{"compound": "quartz (SiO2)", "space_group": "P3221", "system": "Re-on-Si substitution (ReSi), charge 0, spin 1/2, about C2 symmetry, nucleus: O with 2 Si at 1.61 to 1.62 Å, 3.47 Å from the atom with the most spin, mean of 2 alike", "method": "HSE06", "smallest-magnitude principal value of the ¹⁷O hyperfine tensor [MHz]": -0.19, "¹⁷O A-tensor eigenvalue of intermediate magnitude [MHz]": -0.27, "largest-magnitude principal value of the ¹⁷O hyperfine tensor [MHz]": -1.11, "A_iso^core(¹⁷O) [MHz]": 0.09}
{"compound": "HfZrO4", "space_group": "Pc", "system": "H–Y defect pair (H_i–Y_Hf), polar orthorhombic phase, Hf and Zr in alternate (001) planes, charge -1, spin 1/2, about C1 symmetry, nucleus: O with 2 Zr at 2.11 to 2.30 Å and 2 Hf at 2.13 to 2.20 Å, 2.3 Å from the atom with the most spin", "method": "HSE06", "remark": "this charge is never the stable one", "smallest-magnitude principal value of the ¹⁷O hyperfine tensor [MHz]": -3.77, "¹⁷O A-tensor eigenvalue of intermediate magnitude [MHz]": -4.19, "largest-magnitude principal value of the ¹⁷O hyperfine tensor [MHz]": -13.5, "A_iso^core(¹⁷O) [MHz]": 1.58}